Calculated properties

According to r2SCAN, a (010) slab of monoclinic InAu₆Sc₂ [C2/m] (film thickness 15.0 Å) has an E_surf of 1.07 J/m2.
At the LDA level, a neutral Te antisite on the Pd site (site 4 of 4) in tetragonal Ni₂Pd₉Te [P4/mmm] (24-atom simulation cell) (remark: doubtful) shows a total magnetic moment per cell of 2.891 Bohr magnetons.
According to SOGGA, a Nb dopant on a Zr site in cubic SnNiPdZr [F4̄3m] (1 in every 8 substituted) (remark: doubtful: it includes the strain energy of another functional's geometry) has a substitution energy E_sub of 1.42 eV.
According to LDA, the (110) surface of NiAl4 [I4/mmm] (3.9 Å film) has a DOS within ~0.2 eV of EF of 0.528 states/eV per atom.
At the r2SCAN level, a (110) slab of cubic ZnCoY₂ [Fm3̄m] (film thickness 4.8 Å) shows a mean distance to the closest neighbouring atom of 2.553 Å, a film thickness (nucleus to nucleus) of 2.689 Å and a minimum interatomic distance of 2.476 Å.
At the r2SCAN level, a Mn dopant on a Te site (4-fold site) in tetragonal Ga₂Te₅ [I4/m] (1 in every 20 substituted) shows a total magnetic moment per cell of 5 Bohr magnetons and a largest single-site spin moment (m_max) of 4.647 Bohr magnetons.
According to PBEsol, a (001) slab of cubic AlPd₄ [P2₁3] (film thickness 6.6 Å) has a work function φ of 4.79 eV.
At the TASK level, Pd3AgAu4In4 [P3m1] shows a DOS within ~0.4 eV of EF of 0.302 states/eV per atom.
According to PBEsol, tetragonal Zn₂Ca₃Sr [P4/mmm] has a V/N of 30.5 Å3/atom.
According to PBEsol, a (100) slab of tetragonal InRh₂Np₂ [P4/mbm] (film thickness 7.5 Å) has a work function φ of 3.30 eV.
At the r2SCAN level, the (11-20) surface of SrGaSi [P-6m2] (22.9 Å film) shows a work function φ of 3.71 eV.
At the r2SCAN level, a (100) slab of orthorhombic In₂SeS [Pmn2₁] (film thickness 10.1 Å) shows an E_vac − E_VBM of 5.75 eV.